intermetallic MnCo₂Pd (space group P4mm), at 3 GPa / PET-OMat-S (machine-learned potential) (remark: without LO-TO splitting) / top optical phonon: 261 cm⁻¹
Ba₃Cu₂Cd₂As₄ (barium copper cadmium arsenide) (space group P3̄m1) / PBEsol (remark: without LO-TO splitting) / top optical phonon: 181 cm⁻¹
KNa₂TlBrCl₃ (space group Pm), -3% equibiaxial strain in (001) / PBEsol (remark: without LO-TO splitting) / top optical phonon: 184 cm⁻¹
L12 Ni₃Fe (space group Pm3̄m) / HSE12s (remark: without LO-TO splitting) / top optical phonon: 305 cm⁻¹
intermetallic Ag₂CuZn (space group C2/m) / PET-OMat-S (machine-learned potential) (remark: without LO-TO splitting) / top optical phonon: 189 cm⁻¹
CsBaF₃ (cesium barium fluoride) (space group R3c) / PBEsol (remark: without LO-TO splitting) / top optical phonon: 373 cm⁻¹
KTlI₂ (potassium thallium iodide) (space group R3m) / PBEsol (remark: without LO-TO splitting) / top optical phonon: 110 cm⁻¹
intermetallic V₂Ir₃In (space group P4/mmm) / HSE06 (remark: without LO-TO splitting) / top optical phonon: 311 cm⁻¹
SnSi₃ (tin silicide) (space group Imm2), uniaxial [001] strain of -1.6% / CHGNet 0.3.0 (machine-learned potential) (remark: without LO-TO splitting) / top optical phonon: 331 cm⁻¹
intermetallic CaZn₂In (space group Fm3̄m) / PBEsol (remark: without LO-TO splitting) / top optical phonon: 209 cm⁻¹
Ti₂VSi₃ (titanium vanadium silicide) (space group Amm2) / HSE06 (remark: without LO-TO splitting) / top optical phonon: 423 cm⁻¹
intermetallic TiRh₂Al₃ (space group P4/mmm) / PBEsol (remark: without LO-TO splitting) / top optical phonon: 396 cm⁻¹